Calculated properties

HSE12s gives ordered GaAs0.75Sb0.25 (Amm2, no. 38) (using the In4As3Sb cell parameters) a calculated energy gap of 0.0 eV. In experiments on GaAs0.75Sb0.25 (alloy, F-43m), the band gap is 1.08 eV (film, 300 K, photoemission).